Computed values

r2SCAN+rVV10 predicts that the band of the skeletal bend at CH bonded to two C and Ru (2 modes per cell) at the reacting site after the step O-H* + RuCpEt(CO)2 → O-Ru(C5H5)(CO)2* + C2H6 on low-cristobalite SiO2(101) (single-silanol coverage: 4.9 nm⁻²) (cell area 1.6 nm²) (remark: the product may have lower forms) has a share of the assigned vibration in the band of 60 %.